DFT (r2SCAN) predicts that InP (space group F-43m) (under a constant hydrostatic tension of 2 GPa, in tension along [100], other stresses relaxed, stress and strain counted from the hydrostatic state) has a d(In–P) of the most stretched bond at tensile strain ε = 27.5% of 2.762 Å, a d(In–P) of the most stretched bond at tensile strain ε = 30% of 2.784 Å, a d(In–P) of the most stretched bond at tensile strain ε = 32.5% of 2.806 Å, a d(In–P) of the most stretched bond at tensile strain ε = 35% of 2.826 Å, a d(In–P) of the most stretched bond at tensile strain ε = 37.5% of 2.846 Å and a d(In–P) of the most stretched bond at tensile strain ε = 40% of 2.863 Å.